First-principles data

Within rev-vdW-DF2//r²SCAN+rVV10, the removal of one surface atom as GeO(g) on Ge(111) whose top Ge atoms each carry one Cl, after 21.7 O per nm² have adsorbed (surface area of 1.25 nm² per cell) (remark: not checked against measurements; a rebuilt layer, which a real surface needn't reach; an upper bound) is found to have a lowest-energy removal cost among the sites examined, any ligands taken off the surface of 6.35 eV.